Computed values

- LuNbO4 (P-4m2): r²SCAN cell volume per atom 11.2 A^3/atom
- monoclinic PtAgCu₄ (#6): EAM (force field) incompressibility 105 GPa
- tetragonal ordered Ta₀.₅Nb₀.₅Ir (#123), +1.6% biaxial strain in the (001) plane: optB88-vdW cell volume per atom 16.3 A^3/atom
- rhombohedral TiSn₃S₈ (#166), +2% uniaxial strain along [11-20]: GGA-PBEsol cell volume per atom 22.4 A^3/atom